First-principles data

1. tetragonal Cs$_{2}$SeCl$_{6}$ (space group P4$_{2}$/m, #84): r²SCAN+rVV10 ρ 2.81 g/cc, cohesion energy 2.69 eV atom⁻¹
2. monoclinic Gd$_{3}$Pd$_{7}$P$_{4}$ (gadolinium palladium phosphide) (space group C2/m, #12): r2SCAN ρ 9.43 g/cc, decomposition energy (negative if stable) 7 meV per atom, cohesion energy 4.92 eV atom⁻¹, Fermi-level density of states 0.56 per eV per atom
3. kaolinite (Al$_{2}$Si$_{2}$O$_{5}$(OH)$_{4}$): r²SCAN+D4 ρ 2.64 g/cc, decomposition energy (negative if stable) 8 meV per atom; vs expt.: density = 2.6 g/cm³ (kaolinite, 298 K)
4. wolframite-type NiMoO$_{4}$: r²SCAN+U ρ 5.69 g/cc, decomposition energy (negative if stable) -64 meV per atom